Calculated properties

compound	symmetry	theory	volume [Å³/atom]
Ac3V2N6	I4/mmm	DFT-r2SCAN	15.0
Ca$_{6}$PtAg$_{3}$	P2$_{1}$/m	DFT-r2SCAN	29.3
Rb$_{3}$Ce$_{2}$MnS$_{6}$	C2/m	r2SCAN+rVV10	27.1
CsGd$_{2}$CuTeS$_{3}$	Cmcm	r2SCAN+rVV10	26.6
Rb3PuF6	C2	r2SCAN+U	22.0
TiCuAs$_{2}$	P4/nmm	DFT-r2SCAN	15.6
Rb$_{2}$Se$_{2}$S	Cmc2$_{1}$	r2SCAN+rVV10	32.5
La$_{2}$Pt$_{3}$AuGe$_{4}$	P-4m2	DFT-r2SCAN	19.8
Ca5Ag4Ga	P4/mmm	DFT-r2SCAN	24.9
PrRuGe	P4/nmm	DFT-r2SCAN	21.6
Mn6O7F5	P1	r2SCAN+U	10.9
LaFe$_{9}$Al$_{2}$	P4/mbm	DFT-r2SCAN	14.4
Rb3TlNp2S6	C2/m	r2SCAN+rVV10	29.0
LaIrAuSn2	P4/nmm	DFT-r2SCAN	23.1
KHf$_{2}$S$_{4}$	P2/m	r2SCAN+rVV10	24.6
Pd3CuZn6	P21/m	DFT-r2SCAN	13.7